Task: estimate the r²SCAN on r²SCAN+rVV10 geometries result for a surface Si atom (bonded to O and 2 C, and to O of the adsorbate; 1.2 Å below the adsorbate-free surface's top heavy atom) beside reacted tBuCOOH (turned into C6H13O2 (with CH3 from the slab, on Si)) on α-cristobalite SiO2(101) with 2.4 OSiMe3 and 2.4 OH per nm² (coverage 0.61 per nm²) (remark: one of several forms of this termination; other products may be lower).
Answer: net Bader charge of the silicon atom in the ground state 3.02 e and q_Bader(Si) with the core hole (hole charge included) 2.60 e